Within r²SCAN, ScNbRu2 in P4/mmm is found to have a real part ε$_{1}$ of the complex permittivity for 633 nm light of 17 and a dielectric loss factor ε″ at 633 nm wavelength of 36.
Within r²SCAN, ScPt$_{5}$Ga in No. 123 is found to have a distance between the nearest platinum and gallium atoms of 2.54 Å and a distance between the nearest scandium and platinum atoms of 2.80 Å.
Cr9CoB6 in I4/m was studied in r²SCAN, where its electric field gradient (EFG) V$_{zz}$ at cobalt nuclei equals 4.62 ×10²¹ V/m², its EFG asymmetry (Co) equals 0.00, its Co quadrupolar coupling constant C$_{Q}$ (absolute value) equals 46.9 MHz and its Co NQR frequency ν$_{NQR}$ (highest line) equals 10.1 MHz.
Within r²SCAN+U, Cu$_{3}$Ni$_{4}$ZrO$_{12}$ in No. 204 is found to have a μ_0M_s of 0.32 T and a spin polarization at E$_{F}$ of 100 %.
Co4RhPt3 in C2/m was studied in r²SCAN, where its PDOS(E$_{F}$) of cobalt 3d orbitals per eV per atom of Co equals 0.66, its PDOS(E$_{F}$) of rhodium 4d orbitals per eV per atom of Rh equals 0.84 and its PDOS(E$_{F}$) of platinum 5d orbitals per eV per atom of Pt equals 0.44.
Cs$_{4}$Mg$_{2}$PbSn in No. 38 was studied in r²SCAN, where its n-type DOS effective mass equals 0.29 mₑ, its N$_{c}$ at 300 K equals 3.9e+18 cm^-3, its E$_{CB2}$ − E$_{CB1}$ equals 0.01 eV, its hole effective mass equals 2.3 mₑ, its valence-band density-of-states effective mass equals 3.1 mₑ and its N$_{V}$ (300 K) equals 1.4e+20 cm^-3.
Ca$_{2}$Au$_{2}$GaAl$_{3}$ in No. 8 was studied in r²SCAN, where its real part ε$_{1}$ of the complex permittivity for 633 nm light equals 0.67 and its dielectric loss factor ε″ at 633 nm wavelength equals 24.
MgPd$_{2}$Zn$_{2}$ in No. 127 was studied in r²SCAN, where its computed energy band gap equals 0.00 eV.